DFT results

| Formula | Case | Functional | Remark | Result |
|---|---|---|---|---|
| glassy HfO2 | reaction Hf-O + HF → Hf-F + H-O of one molecule with one Hf-O bond, min. found across such bonds | rev-vdW-DF2 on r²SCAN+rVV10 geometries | the same calculation in r2SCAN+rVV10 missed its lab check on reaction energies; a learned potential made the glass; the search is unsure in glasses with a metal; the attacked bond doesn't fully break | reaction energy relative to the gas-phase molecule and the pristine glass (negative = exothermic) -1.38 eV |
| SiN(CH3)2(ads) → N(CH3)2(ads) + Si(ads) on Ni-terminated δ-Ni2Si(100) (axes b < a < c) | - | r²SCAN+rVV10//rev-vdW-DF2 | not checked against measurements; the surface itself rearranges | reaction energy for separately adsorbed reactants and products 0.20 eV |
| surface reaction BH2_ads → BH_ads + H_ads on single-crystal Ru(10-11) | - | rev-vdW-DF2 | not checked against measurements | reaction energy for separately adsorbed reactants and products -0.40 eV |
| the reaction Al(acac)* → Al* + acac* on Rh(211) | acac: acetylacetonate | RPBE//rev-vdW-DF2 | this method puts whole depositions too far uphill | reaction energy for separately adsorbed reactants and products 0.76 eV |
| surface reaction CHNH_ads → CNH_ads + H_ads on single-crystal Ni(111) | - | RPBE//rev-vdW-DF2 | not checked against measurements | reaction energy for separately adsorbed reactants and products -0.30 eV |
| reaction TaI5* + Al* → TaI4* + AlI* on Al-terminated Al3Ta(110) | - | RPBE//rev-vdW-DF2 | this method puts whole depositions too far uphill; the surface itself rearranges | reaction energy for separately adsorbed reactants and products -0.95 eV |
| glassy SiO2 | reaction Si-O + H2S → Si-SH + H-O of one molecule with one Si-O bond, mean of representative bonds, n = 3 | r²SCAN on r²SCAN+rVV10 geometries | the same calculation in r2SCAN+rVV10 missed its lab check on reaction energies; a learned potential made the glass | reaction energy relative to the gas-phase molecule and the pristine glass (negative = exothermic) 1.79 eV |
| SiHF(ads) → SiF(ads) + H(ads) on NiSi(111) with mixed Ni/Si termination | - | RPBE//rev-vdW-DF2 | not checked against measurements | reaction energy for separately adsorbed reactants and products -0.73 eV |
| bare α-Al2O3(0001) | reaction AlMe3 → AlMe2* + Me* (dissociative adsorption), 1.37 nm² cell | r²SCAN+rVV10 | not checked against measurements; the path is probably at a poor site | reaction energy relative to the separated reactants -2.88 eV |
| splitting of chemisorbed MoO(OH)Cl2 into adsorbed MoO2Cl2 and a hydrogen adatom on Si-terminated MoSi2(112) with the tetragonal structure | - | rev-vdW-DF2 | this method puts whole depositions too far uphill | reaction energy for separately adsorbed reactants and products -0.23 eV |
| surface reaction BHCl_ads → BCl_ads + H_ads on single-crystal Cu(111) | - | optB88-vdW//rev-vdW-DF2 | not checked against measurements | reaction energy for separately adsorbed reactants and products -0.01 eV |
| OH-covered Cu2O(100) (5.6 bridging OH per nm²), a model for native Cu oxide | reaction C4H12NOSi* + H* → C4H13NOSi at a full inhibitor layer of bis(dimethylamino)dimethylsilane (bound by SiMe2(NMe2)2 + H* → SiC4H12N* + C2H7N; 1.4 per nm²), simulation cell cross-section 1.43 nm² | HSE06-D3(BJ)//r²SCAN+rVV10 | r2SCAN+rVV10 missed its lab check on layers' densities and losses; its electronic state is in doubt | E_rxn, separated final state 4.46 eV; byproduct desorption energy, E_des 1.97 eV |
| reaction Si(CH3)(N(CH3)2)* → N(CH3)2* + SiCH3* on Mo(110) | - | r²SCAN+rVV10//rev-vdW-DF2 | not checked against measurements | reaction energy for separately adsorbed reactants and products -0.62 eV |
| dissociation of Al(N(CH3)2)3Br* into Al(N(CH3)2)3* and Br* on Al-terminated γ-TiAl(110) | - | optB88-vdW//rev-vdW-DF2 | this method puts whole depositions too far uphill | reaction energy for separately adsorbed reactants and products 0.08 eV |
| Si(110) with a single hydrogen atom chemisorbed on each first-layer silicon atom | etch step F2(g) → F (on the site's neighbour H) + F (on the site's own Si), with the surface's Si-H parted, which frees HF (the first reaction of F2 near the Si-Si back bond of (*Si)(*SiH)2SiH), supercell cross-section 1.25 nm² | RPBE//r²SCAN+rVV10 | not checked against measurements | reaction energy from separated reactants to product -6.22 eV |
| amorphous Si3N4 with 4.3 NH2 and 4.3 NH per nm² | reaction N-H* + MoO2Br2 → N-MoOBr2(OH)*, 1.16 nm² cell | optB88-vdW//r²SCAN+rVV10 | not checked against measurements; its edge-sharing tetrahedra may be unusually reactive; one patch of a glass that a learned potential made; the product is barely a minimum; the slab has a lower form | reaction energy before product desorption, relative to the separated reactants -0.76 eV |
| clean W(110) | reaction Hf(OiPr)4 → C12H27HfO4* + H* (by C-H scission; Hf(OiPr)4 = tetraisopropoxohafnium), simulation cell cross-section 1.48 nm² | optB88-vdW//r²SCAN+rVV10 | not checked against measurements | reaction energy before product desorption, relative to the separated reactants -4.00 eV |
| reaction Al(CH3CH(CH2)CH3)* → Al* + CH3CH(CH2)CH3* on Al-terminated θ-CuAl2(001) | - | optB88-vdW//rev-vdW-DF2 | this method puts whole depositions too far uphill | reaction energy for separately adsorbed reactants and products -0.22 eV |
| the reaction SiCl2CH3* → SiClCH3* + Cl* on Si-terminated CoSi2(111) | - | RPBE//rev-vdW-DF2 | not checked against measurements | reaction energy for separately adsorbed reactants and products 0.02 eV |
| H/Si(111) surface, H-covered everywhere but the reaction site | reaction Cl* + H* → HCl(g) (recombinative desorption) at two neighbouring top atoms (Si-Cl and Ge-H), periodic surface cell, 1.15 nm² | HSE06-D3(BJ)//r²SCAN+rVV10 | not checked against measurements; a state with two lone dangling bonds may have a lower, spin-polarized form | E_rxn to fully separated products 2.92 eV; reaction energy with products still adsorbed 2.65 eV; E_des (product) 0.28 eV |
| surface reaction CH2CHCHCH2O_ads → CH2CHCHCH2_ads + O_ads on single-crystal Ir(211) | - | rev-vdW-DF2 | not checked against measurements | reaction energy for separately adsorbed reactants and products -0.80 eV |
| reaction Mo((CH3)3CN)2(NH3)* → Mo((CH3)3CN)(NH3)* + (CH3)3CN* on Mo/N-terminated β-Mo2N(001) | - | RPBE//rev-vdW-DF2 | this method puts whole depositions too far uphill; the program warned about an electronic state | reaction energy for separately adsorbed reactants and products 0.77 eV |
| the reaction Co(tmeda)Cl2* + H* → Co(tmeda)Cl* + HCl* on Al/Co-terminated CoAl(110) | tmeda: tetramethylethylenediamine | RPBE//rev-vdW-DF2 | this method puts whole depositions too far uphill; may include the slab's own magnetism | reaction energy for separately adsorbed reactants and products 0.78 eV |
| TiN(111) + 1 ML O (next-layer N sites) + 1/3 ML H (on O) | reaction O-H* + MoOCl4 → O-MoOCl3* + HCl, simulation cell cross-section 0.93 nm² | r²SCAN+rVV10 | not checked against measurements | reaction energy before product desorption, relative to the separated reactants -1.59 eV; net reaction energy with reactants and products at infinite separation -1.14 eV; byproduct desorption energy, E_des 0.45 eV |
| CO* -> C* + O* on Si-terminated Mo5Si3(110) | - | r²SCAN+rVV10//rev-vdW-DF2 | not checked against measurements | reaction energy for separately adsorbed reactants and products -0.29 eV |
| Ti(C2H5)Br3* → Ti(C2H4)Br3* + H* on the Al-terminated Al3Ti(110) surface | - | RPBE//rev-vdW-DF2 | this method puts whole depositions too far uphill | reaction energy for separately adsorbed reactants and products 0.52 eV |
| reaction Ta(N(CH3)2)5* → Ta(CH3NCH2)(N(CH3)2)4* + H* on Si-terminated TaSi2(10-12) | - | rev-vdW-DF2 | this method puts whole depositions too far uphill | reaction energy for separately adsorbed reactants and products -0.48 eV |
| monoclinic ZrO2(-111) ALD starting surface with 4.5 bridging hydroxyls (OH) per nm² | reaction O-H* + O-Hf(NMe2)3* → (O)2Hf(NMe2)2* + HNMe2 (later ligand exchange; following O-H* + Hf(NMe2)4 → O-Hf(NMe2)3* + HNMe2; the grafted Hf is bonded to two O of the surface), periodic surface cell, 1.33 nm² | r²SCAN+rVV10 | not checked against measurements | energy of reaction to the separated products, best of the sites examined 0.97 eV |
| glassy TiO2 | reaction Ti-O + HF → Ti-F + H-O of one molecule with one Ti-O bond, one bond chosen for a low-lying TS, d(Ti–O) = 1.88 Å, ∠Ti–O–Ti = 94° and 131° from this bond, 6 O on the attacked Ti, 3 Ti on the leaving O | r²SCAN+rVV10 | this method missed its lab check on reaction energies; a learned potential made the glass; other bonds change too; the search is unsure in glasses with a metal; the attacked bond doesn't fully break | reaction energy relative to the gas-phase molecule and the pristine glass (negative = exothermic) -0.50 eV |
| surface reaction CHC(ads) + O(ads) → C2(ads) + OH(ads) on Pt(111) | - | r²SCAN+rVV10//rev-vdW-DF2 | not checked against measurements | reaction energy for separately adsorbed reactants and products 0.88 eV |
| reaction Al(C2H5)2(EtCp)* → Al(C2H5)2* + (EtCp)* on Al/Ni-terminated NiAl(110) | - | rev-vdW-DF2 | this method puts whole depositions too far uphill; a bond is so stretched that an adsorbate may be little more than its pieces | reaction energy for separately adsorbed reactants and products -0.28 eV |